Er3AlC [Pm-3m] by DFT (r2SCAN) → V_zz at the Al nucleus 0.00 ×10²¹ V/m², V_zz at the C nucleus 0.00 ×10²¹ V/m²
CNTSe (Cu2NiSnSe4) [C2] by DFT (r2SCAN) → magnetization M 0.00 μB/atom
Hf3Fe8Sn [R3m] by DFT (r2SCAN) → average atomic basin volume of hafnium from Bader analysis 14.2 Å^3, average atomic basin volume of iron from Bader analysis 13.9 Å^3, average atomic basin volume of tin from Bader analysis 19.8 Å^3
C16H13BrO4 [P-1] by r2SCAN+rVV10 → Bader partial charge averaged over C sites 0.23 e, Bader partial charge averaged over H sites 0.08 e, Bader partial charge averaged over O sites -1.18 e, Bader partial charge averaged over Br sites -0.06 e